{"formula": "YBiO", "sg": "P4/nmm", "xc": "r2SCAN+rVV10", "magnetization M [μB/atom]": 0.00}
{"formula": "Mg31SiTe24S8", "sg": "#35", "xc": "HSEsol", "computed E_gap with SO coupling [eV]": 1.08, "ρ_calc [g/cm³]": 3.54, "E_hull (compound itself excluded from the hull) [meV/atom]": 73}
{"formula": "CdCu2SiS4", "sg": "#7", "xc": "r2SCAN", "formation energy [eV/atom]": -0.63}
{"formula": "ZnBa4O(100)", "sg": "#63", "xc": "RPBE", "energy of nitrogen adsorption with the revised Perdew–Burke–Ernzerhof (RPBE) functional [eV]": -0.78}
{"formula": "MoV6Se11S3", "sg": "#146", "xc": "r2SCAN+D4", "ρ_calc [g/cm³]": 5.38, "E_hull (compound itself excluded from the hull) [meV/atom]": 37}
{"formula": "HfNiO3", "sg": "#161", "xc": "PBEsol", "volume per atom [A^3/atom]": 10.9}
{"formula": "Ta2Si3As(001)", "sg": "#51", "xc": "r2SCAN", "remark": "on (001), next to Si and Ta", "DFT-r2SCAN reaction barrier for H2 dissociation starting from the free molecule and clean surface [eV]": 0.68, "transition-state energy ETS for dissociative adsorption of H2 (r²SCAN) [eV]": 0.68}
{"formula": "PtIrNi2", "sg": "#166", "xc": "r2SCAN", "maximum magnetic moment on an individual atom [μ_B]": 0.84, "saturation magnetization [T]": 0.00, "Fermi-level spin polarization magnitude [%]": 0.00, "energy gain of the FM state over the most stable alternative spin configuration [meV per magnetic atom]": -18}
{"formula": "Ge3Te2O12", "sg": "#148", "xc": "r2SCAN", "ε_STH − ε_VBM [eV]": 1.37, "hole self-trapping energy [eV]": 0.55, "energy level above the VBM of a hole self-trapped on O [eV]": 1.37}
{"formula": "Cs2RbYH5F", "sg": "I4mm", "case": "(101) surface", "xc": "r2SCAN", "remark": "may be polar", "E_surf [J/m^2]": 0.43}
{"formula": "CdLa2P4", "sg": "#4", "xc": "r2SCAN", "magnetization M [μB/atom]": 0.00}
{"formula": "ZnSe2", "sg": "P42/m", "xc": "HSE06", "computed smallest valence-to-conduction band separation at the same k-point [eV]": 2.31}
{"formula": "PdCu2Be6", "sg": "Imma", "xc": "r2SCAN+rVV10", "volume per atom [A^3/atom]": 9.2}
{"formula": "BaSr2O3", "sg": "P-3m1", "xc": "r2SCAN", "formation energy [eV/atom]": -2.88}
{"formula": "Au2Ta3(001)", "sg": "#139", "xc": "r2SCAN+rVV10", "WF [eV]": 4.98}
{"formula": "Ti3CsO5", "sg": "#63", "xc": "r2SCAN", "maximum magnetic moment on an individual atom [μ_B]": 0.47, "saturation magnetization [T]": 0.00, "Fermi-level spin polarization magnitude [%]": 0.00, "energy gain of the FM state over the most stable alternative spin configuration [meV per magnetic atom]": -19}
{"formula": "RuTeSe", "sg": "P213", "case": "temperature: 300, carriers: electrons, doping: 19", "xc": "phonons at Γ and the response to a field (r2SCAN+rVV10)", "DC dielectric constant specified in the AMSET settings": 21.9, "effective POP energy [meV]": 32}
{"formula": "Ac2PoO2", "sg": "#139", "xc": "r2SCAN", "G [GPa]": 33, "Young's modulus [GPa]": 85}
{"formula": "Zn3Bi2B7N7", "sg": "#143", "xc": "HSE06", "computed smallest valence-to-conduction band separation at the same k-point [eV]": 2.82, "computed E_gap with SO coupling [eV]": 2.34}
{"formula": "AlGa2InO6", "sg": "#15", "xc": "r2SCAN+rVV10", "volume per atom [A^3/atom]": 10.9}
{"formula": "Pd3B2", "sg": "#60", "case": "no spin", "xc": "r2SCAN", "formation energy [eV/atom]": -0.10}
{"formula": "Ti9Na2N12", "sg": "#12", "xc": "r2SCAN", "formation energy [eV/atom]": -1.60}
{"formula": "Sc8Hf6N9", "sg": "R-3m", "xc": "r2SCAN", "remark": "the magnetic order is undecided", "maximum magnetic moment on an individual atom [μ_B]": 0.13, "saturation magnetization [T]": 0.03, "Fermi-level spin polarization magnitude [%]": 23}
{"formula": "Sn3PdCa24O32", "sg": "#221", "xc": "r2SCANh", "formation energy [eV/atom]": -2.91}